Calculated properties

Pd3NiSn2Sb6 in R-3, on the lattice of Pd3AuSn2Sb6; BEEF-vdW; electronic density of states near the Fermi level (within about 0.4 eV) 0.489 states/eV per atom
MoCu₁₂ in Im3̄; PBEsol; electronic density of states near the Fermi level (within about 0.4 eV) 0.554 states/eV per atom
CoNi5Si6 in Pmm2; LDA; electronic density of states near the Fermi level (within about 0.4 eV) 0.277 states/eV per atom
CrZn₁₂ in Im3̄, same cell size and shape as CrAl₁₂; HSE12s; electronic density of states near the Fermi level (within about 0.4 eV) 0.305 states/eV per atom; spin polarization near EF 4.09 %; maximum local spin moment 4.040 Bohr magnetons